formula & symmetry & case & expt. & method & remark & result \\
\hline
Y3Cu2Ga7 & R-3m & neutral Ga vacancy (6-fold site), 48-atom cell, from the pure elements & - & r2SCAN & - & formation enthalpy 1.40 eV \\
tetragonal Ba$_{2}$SrSnO & P4/mmm & - & - & AM05 & - & elastic-constant Debye temperature T$_{D}$ 246.8 K \\
tetragonal Fe$_{3}$Co$_{2}$ & I4/mmm & - & - & r2SCAN & - & electronic density of states near the Fermi level (within about 0.4 eV) 0.404 states/eV per atom; spin polarization near E$_{F}$ -36.55 %; largest local spin magnetic moment μ$_{spin}$ 3.066 μ_B \\
hexagonal GeO$_{2}$ & - & $\mathrm{Te_{Ge}}$, 1 in 9 & undoped GeO2 (hexagonal, quartz type, P3121): band gap = 6.6 eV & AM05 & - & calculated maximum bandgap in the neighbourhood of the Fermi energy 3.049 eV; calculated energy of the lowest unoccupied state relative to the highest occupied state 3.049 eV \\
tetragonal Sr$_{2}$ScO$_{3}$Cl & P4/nmm & (100) face, 8.1 Å film & - & vdW-DF2 & - & ionization potential (IP) 4.94 eV \\
orthorhombic HfSnO$_{4}$ & Cmmm & - & - & PBEsol & - & calculated maximum bandgap in the neighbourhood of the Fermi energy 2.298 eV; calculated energy of the lowest unoccupied state relative to the highest occupied state 2.298 eV \\
rhombohedral CdGa$_{4}$Sb$_{4}$S & R3m & (11$\bar{2}$0) face, 4.3 Å film & - & PBEsol & - & ionization potential (IP) 4.97 eV \\
monoclinic Hf$_{3}$NiSi$_{3}$ & C2/m & $\mathrm{Co_{Ni}}$, 1 in 6 & - & r2SCAN & - & substitution energy 0.39 eV \\
monoclinic Sn$_{2}$Ge$_{2}$AsO$_{7}$ & Cm & far pair & - & optB86b-vdW & doubtful: the moment doesn't fit the electron count, so bands are partly filled on this k-mesh & net spin magnetization integrated over the cell 1.879 μ_B; largest local spin magnetic moment μ$_{spin}$ 0.393 μ_B \\
rhombohedral Ru$_{2}$Pt$_{3}$ & R$\bar{3}$m & - & - & r2SCAN+SOC & - & electronic density of states near the Fermi level (within about 0.4 eV) 1.012 states/eV per atom \\
orthorhombic CaCoGa$_{4}$ & Pmma & (001) face, 13.5 Å film & - & HSE06 & - & calculated bandgap energy 0.00 eV \\
monoclinic Rh$_{2}$Pt$_{5}$ & C2/m & (100) face, 8.6 Å film & - & PBEsol & - & WF 5.08 eV \\
Ga5Al2P4As3 & R3m & - & - & PBEsol & - & calculated maximum bandgap in the neighbourhood of the Fermi energy 1.127 eV; calculated energy of the lowest unoccupied state relative to the highest occupied state 1.127 eV \\
monoclinic Sr$_{3}$Hg$_{2}$SnGe & C2/c & - & - & PET-MAD-S 1.6 (machine-learned potential) & - & ΔE$_{f}$ -0.61 eV per atom \\
monoclinic FeSbTe & P2$_{1}$/c & - & - & PET-OMat-S (machine-learned potential) & - & V/N 20.5 Å³ per atom \\
La4Ni3O8 & I4/mmm & Se substituting for Ni (site 2 of 2), 1 in 6 & - & PBEsol & doubtful & spin polarization near E$_{F}$ -30.85 % \\